Computed values

| compound | symmetry | theory | calculated bandgap [eV] |
|---|---|---|---|
| Li3MgBeAl7Sb4Te8 | P1 | HSE06 | 1.9 |